Calculated properties

Task: estimate the r2SCAN+rVV10 on r2SCAN geometries result for an extra Ag atom in silicon-rich hydrogenated amorphous silicon nitride (SiN:H) with 13% H (mean over cells' lowest sites) (remark: not checked against measurements; the glass is a bond-switching model; charge or spin leaves the guest in some cells; inside a band).
Answer: transition level above valence band (+2/+1) -0.34 eV

Task: estimate the r2SCAN+rVV10 result for a Cl atom (bonded to Ga of the surface) of reacted Cl2 (split into Cl (on As) and Cl (on Ga)) on bare GaAs(110) (coverage 0.74 per nm²) (remark: other products may be lower).
Answer: bond length Cl-Ga (to the surface) 2.18 Å and height above the adsorbate-free surface's top heavy atom 1.6 Å

Q: What does rev-vdW-DF2//r2SCAN+rVV10 give for the reaction O-Pd(acac)* + H2 → O-PdH* + Hacac (co-reactant's ligand exchange; following O-H* + Pd(acac)2 → O-Pd(acac)* + Hacac; the grafted Pd is bonded to one O and one OH of the surface) on α-cristobalite SiO2(101) slab with 4.9 single Si–OH groups per square nanometer of surface (1.63 nm² cell) (remark: r2SCAN+rVV10 missed its lab check on barriers)?
A: The activation barrier (from the adsorbed state) is 1.09 eV, the transition-state energy (relative to the separated reactants) is 1.01 eV, the reverse barrier (from the adsorbed products) is 0.80 eV and the overall barrier (largest rise from any state to a later one, desorption included) is 1.22 eV.

Q: What does rev-vdW-DF2 give for the band of the bend of OH bonded to Ga and In (mixed with the bend of OH bonded to two Zn; the 3rd highest in wavenumber of 3 such; one mode per cell) at the reacting site before the step O-H* + O-AlMe2* → (O)2AlMe* + CH4 (earlier: AlMe3 monomer binds at O-H and loses Me as CH4) on amorphous InGaZnO4 with 6.9 OH per nm² (1.2 nm² cell) (remark: not checked against measurements; one small patch, and a learned potential made the glass)?
A: The infrared intensity (per cell, field normal to the surface) is 0.0 km/mol.

Q: What does PBEsol on r2SCAN geometries give for Pt incorporated on the Al sublattice in cubic Mo3Al [#223] (remark: not checked against measurements)?
A: The solution energy (against bulk Pt and bulk Al) is 0.59 eV.

Task: estimate the r2SCAN+rVV10 result for near-interface C adatom dangling bond over second-layer C, 3 × Si back bonds, SiO2 on polar 4H-SiC (0.5 Å into the amorphous SiO2 from interface 1, the Si face, (0001), of 4H-SiC against SiO2, total charge 0, reaction: C• + H2 → C-H + H) (remark: one path at one site in one model; the same calculation in HSE06 missed its lab check).
Answer: reaction energy from separated reactants to separated products 0.05 eV

Task: estimate the ωB97X-D3(BJ) result for the gas-phase abstraction Mo((CH3)3CN)2Cl2 + SiH3 → Mo((CH3)3CN)2Cl + SiH3Cl.
Answer: Mo-Cl distance (reacting bond in the first reactant) 2.29 Å, Mo-Cl Mayer bond order (reacting bond in the first reactant) 0.93 and Hirshfeld charge on the Mo in the first reactant 0.70 e

Task: estimate the r2SCAN on HSE06 geometries result for Ca incorporated on the Al sublattice complexed with Zr incorporated on the Al sublattice in alpha-alumina (charge -1, spin 1/2, about C3 symmetry, nucleus: O with 2 Al at 1.81 to 1.82 Å, 1 Zr at 2.14 Å and 1 Ca at 2.29 Å, 2.14 Å from the atom with the most spin, mean of 3 alike).
Answer: quadrupole coupling eQVzz/h of ¹⁷O -3.41 MHz and net spin on the atom (in its Voronoi cell) 0.034 electrons

Task: estimate the HSE06 + one-dimensional multiphonon theory result for a substitutional W dopant in germanium-I (net spin 2 μB at charge 0 and 1 μB at charge -1) (remark: the spin is unsure; from an extrapolated curve; other routes probably dominate; such values missed their lab check badly, and real capture can be far faster).
Answer: direct multiphonon capture cross-section at 300 K (electron capture at charge 0) 1.6e-19 cm², direct multiphonon capture cross-section at 150 K (electron capture at charge 0) 2.9e-19 cm², direct multiphonon capture cross-section at 450 K (electron capture at charge 0) 1.1e-19 cm², direct multiphonon capture coefficient at 300 K (electron capture at charge 0) 4.1e-12 cm³/s and activation energy of the capture cross-section near 300 K (electron capture at charge 0) -0.02 eV

Q: What does ωB97M-V/SMD//B3LYP-D4 give for HCl-mediated In–As bond scission in the InAs model cluster In(OH)2(H2O)-AsH2 in water (3 further explicit waters, etchant at 1 mol/L, its parts already together, a path on which the metal first binds the new group) (remark: this method missed its lab check; includes the metal's uptake of water; the metal may hold too few waters)?
A: The electronic energy of the product complex relative to the separated reactants is -78.2 kJ/mol.

Task: estimate the DFT (PBEsol) result for isolated Ta_ad on Rh(111) (biaxial tension, ε = 1.5%).
Answer: distance to the nearest Rh atom (at the easiest hop's saddle) 2.26 Å, height above the clean surface's outermost atom (at the easiest hop's saddle) 1.65 Å, Bader charge (at the easiest hop's saddle) 1.03 e and magnitude of its Hirshfeld spin moment (at the easiest hop's saddle) 0.00 μB

Task: estimate the G0W0@ωB97X-D3(BJ)//ωB97X-D3(BJ) result for gaseous GaH(NEtMe) (name: (ethylmethylamido)hydridogallium) (remark: not checked against measurements).
Answer: binding energy of occupied level 13 (counted from the highest, with levels of like energy grouped) 19.6 eV, binding energy of occupied level 14 (counted from the highest, with levels of like energy grouped) 21.4 eV, binding energy of occupied level 15 (counted from the highest, with levels of like energy grouped) 24.0 eV, binding energy of occupied level 16 (counted from the highest, with levels of like energy grouped) 25.8 eV and binding energy of occupied level 17 (counted from the highest, with levels of like energy grouped) 27.5 eV

Q: What does LAK ΔSCF on r2SCAN geometries give for a hydroxyl's O at interstitial H (charge -1; with two electrons trapped on metals) in a-GaZnO (Ga:Zn = 2:1) (remark: a learned potential made the glass; without the cell's charged background, about 0.2 eV higher per unit of positive charge; some sites may ionize in a larger cell; some sites aren't minima in HSE06; most sites include a lasting rearrangement of the glass)?
A: The core-level O 1s binding-energy shift (relative to its element's mean in the defect-free film, mean over 34 sites) is 1.03 eV, the core-level O 1s binding-energy shift (relative to its element's mean in the defect-free film, lowest of 34 sites) is -0.02 eV, the core-level O 1s binding-energy shift (relative to its element's mean in the defect-free film, highest of 34 sites) is 1.97 eV, the core-level O 1s binding-energy shift (relative to its element's mean in the defect-free film, mean over the 9 sites where it's bonded to 2 Ga) is 1.23 eV, the core-level O 1s binding-energy shift (relative to its element's mean in the defect-free film, mean over the 7 sites where it's bonded to 1 Ga and 1 Zn) is 0.87 eV and the core-level O 1s binding-energy shift (relative to its element's mean in the defect-free film, mean over the 10 sites where it's bonded to 1 Ga and 2 Zn) is 1.23 eV.

Task: estimate the r2SCAN meta-GGA result for V_O defect in the interface region of HfO2 on GaAs(110) (4.2 Å into the amorphous HfO2 from interface 1, the upper (110) face of GaAs against HfO2, at a site bonded to 4 Hf) (remark: one site in one model; one charge is only metastable; the glass itself may hold the carrier; a lower electronic state wasn't relaxed; includes a wider rearrangement of the stack; the same calculation in HSE06 missed its lab check).
Answer: transition level above valence band of GaAs (-1/-2) 1.51 eV

Task: estimate the RPBE ΔSCF on r2SCAN+rVV10 geometries result for a Cl atom (bonded to Mo, and to 3 Ta of the surface; one of 4 alike) of intact adsorbed MoCl5 on Ta(110) (clean surface) (coverage 0.81 per nm²) (remark: its lab check passed, but had no case like this; at best metastable, as a reacted form is lower).
Answer: core-level Cl 2p3/2 binding energy (from the Fermi level, calibrated to one measured line) 200.00 eV

Q: What does r2SCAN+rVV10 give for a ferroelectric Pca2_1 Hf0.5Zr0.5O2(001) film sandwiched between Nb(110) electrodes under short-circuit conditions (8 cation planes thick, ordered alloy, bcc Nb strained to fit the film, abrupt single-domain model, polarization counted from cubic fluorite, polarized from bottom to top, with one O moved from the film's outermost layer into the electrode at the bottom interface, one per 79 Å², neutral cell, planes counted from the interface that the polarization points away from) (remark: not checked against measurements)?
A: The density of states at the Fermi level in cation plane 7 is 0.017 per eV per cation and the density of states at the Fermi level in cation plane 8 is 0.24 per eV per cation.

Q: What does ωB97M-V//r2SCAN+rVV10 give for the reaction Mn* + 2 Cl* + iPrOH(g) → Mn vacancy + MnCl(OiPr)(g) + HCl(g) at a top Mn atom (originally bonded to 5 Cl) on MnCl2(10-14) (1.58 nm² cell) (remark: r2SCAN+rVV10 missed its lab check on which materials etch)?
A: The overall reaction energy per atom removed is 3.96 eV.

Q: What does transition-state theory on r2SCAN+rVV10 give for the ligand transfer F* + SiCl(CH3)3 → Cl* + SiF(CH3)3, which hands Cl to a top Hf atom (originally bonded to 5 F and 1 O) on amorphous HfO2 surface with an F coverage of 6.7 nm⁻² (1.19 nm² cell) (remark: this method missed its lab check on barriers; one patch of a glass that a learned potential made; the barrier may be largely the molecule's release from another site; the surface is metastable, as it has a lower form)?
A: The log10 of the rate constant of crossing the barrier in s⁻¹ (from the adsorbed state, 150 °C) is 0.4, the log10 of the rate constant of crossing the barrier in s⁻¹ (from the adsorbed state, 250 °C) is 2.7 and the log10 of the rate constant of crossing the barrier in s⁻¹ (from the adsorbed state, 350 °C) is 4.2.

Task: estimate the HSE06 hybrid DFT result for Ir incorporated on the Ti sublattice in rutile titanium dioxide (charge +3, spin 1, about D2h symmetry) (remark: the ground state is unsure).
Answer: net spin on all the Ir atoms 1.05 electrons, net spin on all the O atoms 0.95 electrons and net spin on all the Ti atoms 0.00 electrons

Task: estimate the rev-vdW-DF2 result for the transition state for diffusion of S into the Al-terminated γ-TiAl(110) surface (indices of the four-atom cell, 1.5 S atoms/nm², between its most stable site up to 2.15 Å deep and that 2.15 to 5 Å deep).
Answer: largest displacement of a host atom 0.85 Å and strain energy of the host lattice 2.96 eV

Task: estimate the rev-vdW-DF2 result for C2H4 on Al/Ru-terminated RuAl(110).
Answer: zero-point energy change on adsorption 0.02 eV, net Bader charge on the adsorbate -0.41 e, work function change on adsorption (one adsorbate per 1.01 nm²) -0.33 eV and highest harmonic wavenumber of the adsorbate 3092 cm-1

Task: estimate the r2SCAN meta-GGA result for an In atom (bonded to 6 O; 3.62 Å from the defect) at interstitial H (charge -1; as H on metal; nearest metals In at 1.7 Å, Zn at 1.8 Å, In at 2.1 Å, In at 3.3 Å and In at 3.4 Å) in a-InZnO (In:Zn = 2:1) (remark: not checked against measurements; a learned potential made the glass; usually not the lowest form at this charge; without the cell's charged background, about 0.2 eV higher per unit of positive charge; with the core hole its sign may differ).
Answer: initial-state In 1s binding-energy shift (relative to its element's mean in the defect-free film) -0.40 eV and initial-state In 1s binding-energy shift (relative to the same atom without the defect) -0.15 eV

Task: estimate the r2SCAN with HSE06 band edges result for Pt incorporated on the Be sublattice in bromellite (beryllium oxide) (in the growth that favours it most, with chemical potentials relative to the elements of 0 eV for Pt and -4.85 eV for Be) (remark: not converged with the cell's size; not checked against measurements).
Answer: formation energy with Fermi level at valence band top (charge +1) 2.70 eV, formation energy with Fermi level at valence band top (charge 0) 6.25 eV, formation energy with Fermi level at valence band top (charge -1) 11.02 eV, formation energy with Fermi level at valence band top (charge -2) 16.91 eV and formation energy with Fermi level in mid gap 6.24 eV

Task: estimate the DFT (PBEsol) result for diffusion of the Ir vacancy along the Σ5 (310)[001] symmetric tilt grain boundary in CsCl-type IrAl (remark: not checked against measurements).
Answer: segregation energy from the same defect in bulk IrAl (negative if bound) 0.69 eV

Task: estimate the PBEsol on r2SCAN+rVV10 geometries result for a free-standing (001) film of 6 cation layers cut from polar orthorhombic (Pca21) Hf0.5Zr0.5O2 (polar axis c, Hf and Zr in alternate planes, 1×2 cell, with 2 × (OH⁻ added on the positive face and H⁺ added on the negative face), doped with 1 Ce for Hf per 53 Å² cell, dopants in the middle layers) (remark: not checked against measurements).
Answer: solution energy (taking up fluorite CeO2 and giving off monoclinic HfO2) 0.463 eV per Ce

Task: estimate the r2SCAN+rVV10 result for a top Ga atom (originally bonded to 3 F and 2 O) carrying 3 CF3COO (the surface has 3 F fewer) on fluorinated β-Ga2O3(010), with 11.6 F per nm² (1.37 nm² cell) (remark: a state may be metastable; the surface is metastable, as it has a lower form).
Answer: Bader charge of the Ga atom 2.10 e, total Bader charge of the ligands -2.02 e, outward displacement of the Ga atom 0.20 Å, length of the Ga atom's shortest bond to the surface 1.86 Å and number of the Ga atom's remaining bonds to the surface 3

Task: estimate the r2SCAN+rVV10 result for the etch step (*Ge)2(*SiH)Ge• + CCl4(g) → (*Ge)2(*SiH)GeCl + CCl3(g) (the dangling bond taking Cl from CCl4) on Si0.5Ge0.5(100)-2×1 with one H saturating the dangling bond of each dimer atom (1.22 nm² cell) (remark: one random arrangement of the alloy).
Answer: length of the new Ge-Cl bond in the product 2.19 Å

Q: What does rev-vdW-DF2//r2SCAN+rVV10 give for the reaction Sn* + 4 F* + 4 HCOOH(g) → Sn vacancy + Sn(HCOO)4(g) + 4 HF(g) at a top Sn atom (originally bonded to 6 F) on SnF4 (001) (1.65 nm² cell) (remark: r2SCAN+rVV10 missed its lab check on which materials etch)?
A: The overall reaction energy per atom removed is 2.90 eV.

Task: estimate the r2SCAN+rVV10 result for the reaction N-H* + Ga(NMe2)3 → N-Ga(NMe2)2* + HNMe2 (first ligand exchange) on GaN(10-10) passivated with NH2 on Ga and H on N, one on each top-layer atom (0.99 nm² cell).
Answer: length of the new Ga-N bond in the product 1.90 Å

Q: What does r2SCAN meta-GGA give for an In atom (bonded to 6 O; 3.70 Å from the defect) at an O vacancy with one H 2.9 Å away (charge -1; as H on metal; the missing O was bonded to 2 Ga and 1 Zn; the metals nearest to the vacant site are In at 2.1 Å, In at 2.1 Å, Zn at 2.2 Å, Zn at 3.3 Å and Ga at 3.4 Å) in a-In–Ga–Zn–O with cation ratio In:Ga:Zn = 2:1:2 (remark: not checked against measurements; a learned potential made the glass; it may ionize in a larger cell; metals trap two of the electrons, and in HSE06 such forms are almost never as stable as charge +1; includes a lasting rearrangement of the glass; without the cell's charged background, about 0.2 eV higher per unit of positive charge; with the core hole its sign may differ)?
A: The initial-state In 1s binding-energy shift (relative to its element's mean in the defect-free film) is -0.17 eV and the initial-state In 1s binding-energy shift (relative to the same atom without the defect) is 0.04 eV.

Q: What does detailed balance with unit sticking on rev-vdW-DF2 give for c-CH2CH2CH2CH2CH2/Pt(111) (remark: this method missed its lab check on binding energies)?
A: The log10 of the desorption rate constant in s⁻¹ (200 °C) is 9.3, the log10 of the desorption rate constant in s⁻¹ (300 °C) is 10.5 and the log10 of the desorption rate constant in s⁻¹ (400 °C) is 11.2.

Q: What does G0W0@ωB97X-D3(BJ)//ωB97X-D3(BJ) give for gaseous Si(vinyl)F (name: fluoro(vinyl)silicon) (remark: not checked against measurements)?
A: The binding energy of occupied level 10 (counted from the highest, with levels of like energy grouped) is 24.8 eV and the binding energy of occupied level 11 (counted from the highest, with levels of like energy grouped) is 36.7 eV.